First-principles data

crystal; space group; case; functional; remark; result
Hf4RhPd; Cmmm; -; PBEsol; -; bulk modulus 155 GPa
ordered Sn0.5Ge0.5(001) slab; Pmma; H-terminated 6.2 Å slab; HSE06; -; ionization potential 5.32 eV
Sc2CoAl4Ge2; I4/mmm; indium atom occupying a germanium lattice site (In_{Ge}), 1 in every 8 substituted; r2SCAN; -; density of states within about 0.4 eV of the Fermi level 0.288 states/eV per atom
RhPt3In(001) slab; Cmcm; 7.9 Å thin film; OFR2; -; calculated band gap 0.00 eV
TaFePt2; I4/mmm; -; r2SCAN; -; energy of formation -0.61 eV per atom
InAlGa2SbAs3; Pmm2; -; PET-OMat-S (machine-learned potential); -; energy of mixing from InAl3SbAs3 and InGa3SbAs3 in the Pmm2 structure 7.449 meV/atom
Ca4GeS5(100) slab; I4; 4.4 Å thin film; HLE16; -; electron affinity 3.69 eV
La4PdPt3Si4; C2; -; r2SCAN; -; "density of states within about 0.4 eV of the Fermi level 0.605 states/eV per atom; energy of mixing from LaPdSi and LaPtSi in the I41md structure -1.825 meV/atom"
Ga6Al9As2P10Sb3; P1; far configuration; r2SCAN50; doubtful: it includes the strain energy of another functional's geometry; interaction energy of the pair (negative for attraction) 0.018 eV
Ba3Ge4; Immm; (010) surface, 12.4 Å film; optB88-vdW; -; work function 3.38 eV
Y4SbAsSe2; P2/m; gallium atom occupying an arsenic lattice site (Ga_{As}), 1 in every 4 substituted; r2SCAN; -; density of states within about 0.4 eV of the Fermi level 0.309 states/eV per atom
Ga3AlAs2Sb2; Pm; neutral antisite aluminum on the antimony sublattice (Al_{Sb}) (next to 4 Ga), 32 atoms per supercell; r2SCAN+D3(BJ)-ATM; -; calculated gap between filled and empty levels 0.000 eV
Sc4Ge2O(100) slab; I4/mmm; 10.3 Å thin film; LDA; -; work function 3.36 eV
LaOAt; -; Se substituting for O in a sheet, 1 in 8; HSE12; -; ionization potential 6.64 eV
ordered In0.25Ga0.75Se; Cm; free-standing 2D crystal, 1L nanosheet; r2SCAN+D4; doubtful; ionization potential 6.13 eV
CrAu4; I4/m; -; r2SCAN; -; volume 17.2 Å³ per atom